Crystal; Symmetry; Functional; Volume per atom [Å³ per atom]
zinc hafnium nitride (ZnHfN2); R-3m; PET-OMAD-S (machine-learned potential); 13.5